DFT results

| Compound | Symmetry | Functional | Result |
|---|---|---|---|
| GeTiS2Te2 | No. 164 | r²SCAN | density of states within about 0.2 eV of the Fermi energy 0.292 states/eV per atom |
| Y4PbPTe2 | Imma | PET-OMAD-S (machine-learned potential) | atomic volume 27 Å3/atom |